r²SCAN predicts that polar orthorhombic (Pca21) HfO2 with Mg on 3.12% of the cation sites and compensating vacancies on 1.56% of the O sites ((001) film at -2% biaxial strain, one quasi-random Hf31MgO63 cell) (remark: not checked against measurements) has an a lattice parameter of 5.134 angstrom, a cell parameter b of 4.927 angstrom and a c-axis lattice parameter of 5.134 angstrom.